crystal & system & method & remark & energy relative to adsorbed F [eV] \\
\hline
interstitial F atom beneath the NiAl(100) surface with Al termination & F areal density 1.5 nm⁻², energetically preferred site between 2.15 and 4.3 Å deep & rev-vdW-DF2 & this method missed its lab check on pure metals & 4.80 \\